DFT results

Q: What does r²SCAN+rVV10 give for a shorted FeCAP made of (001)-oriented Pca21 Hf0.5Zr0.5O2 and W(110) electrodes (8 cation planes thick, ordered alloy, bcc W strained to fit the film, abrupt single-domain model, polarization counted from cubic fluorite, polarized from bottom to top, with one added H atom between cation planes 4 and 5 from the bottom, one per 79 Å², neutral cell) (remark: not checked against measurements)?
A: The shortest relaxed distance from the inserted H to a O is 0.97 Å and the shortest relaxed distance from the inserted H to a Hf is 2.41 Å.